DFT results

Formula & Space group & Theory & Result \\
\hline
Ba5Pt5Zn2 & C2/m & DFT (r2SCAN) & Ba 5d partial density of states at the Fermi level per eV per Ba atom 0.25; Pt 5d partial density of states at the Fermi level per eV per Pt atom 0.084; Zn 3d partial density of states at the Fermi level per eV per Zn atom 0.004 \\
SrYAu2Ge2 & P-3m1 & DFT (r2SCAN) & Sr 4d partial density of states at the Fermi level per eV per Sr atom 0.47; Y 4d partial density of states at the Fermi level per eV per Y atom 0.72; Au 5d partial density of states at the Fermi level per eV per Au atom 0.22; Ge 4s partial density of states at the Fermi level per eV per Ge atom 0.015; Ge 4p partial density of states at the Fermi level per eV per Ge atom 1.12 \\
Cs3Tl2Te4 & C2/c & r2SCAN+rVV10 & Tl 6s partial density of states at the Fermi level per eV per Tl atom 0.33; Tl 6p partial density of states at the Fermi level per eV per Tl atom 0.078; Te 5s partial density of states at the Fermi level per eV per Te atom 0.017; Te 5p partial density of states at the Fermi level per eV per Te atom 0.47 \\
In8Se & I4/mmm & DFT (r2SCAN) & In 5s partial density of states at the Fermi level per eV per In atom 0.11; In 5p partial density of states at the Fermi level per eV per In atom 0.34; Se 4p partial density of states at the Fermi level per eV per Se atom 0.34 \\